Computed values

WRuNiSi3(11-20) slab [#160], film thickness 3.9 Å / r2SCAN+rVV10 (remark: doubtful: it includes the strain energy of another functional's geometry) / E_surf 2.1 J/m²
Fe2P2O7(010) slab [#12], film thickness 12.0 Å / r2SCAN / E_surf 0.5 J/m²
PtSn4-type IrSn4(010) slab, film thickness 5.7 Å / PET-MAD-S 1.6 (machine-learned potential) / E_surf 0.6 J/m²
NaRuBi2O6(001) slab [#14], film thickness 16.0 Å / SevenNet-l3i5 (machine-learned potential) (remark: not the ground state) / E_surf 0.6 J/m²
BaMnPtO6(11-20) slab [#149], film thickness 10.2 Å / PBEsol / E_surf 0.8 J/m²
NbW2(100) slab [#65], film thickness 6.4 Å / r2SCAN / E_surf 3.9 J/m²
TaMnGe(10-10) slab [#189], film thickness 22.2 Å / HSE06 (remark: doubtful: it includes the strain energy of another functional's geometry) / E_surf 2.3 J/m²
VPt4(101) slab [#87], film thickness 9.8 Å / WC (remark: doubtful: it includes the strain energy of another functional's geometry) / E_surf 2.8 J/m²
NaZnAsO4(100) slab [#82], film thickness 12.8 Å / SevenNet-l3i5 (machine-learned potential) / E_surf 0.6 J/m²
MoPtNi2(100) slab [#119], film thickness 5.4 Å / SevenNet-0 (machine-learned potential) / E_surf 2.3 J/m²
SnSi3CGe3(010) slab [#38], film thickness 8.2 Å / PBEsol / E_surf 0.5 J/m²
Hf5C4N(010) slab [#71], film thickness 4.6 Å / HSE06 (remark: doubtful: it includes the strain energy of another functional's geometry) / E_surf 2.0 J/m²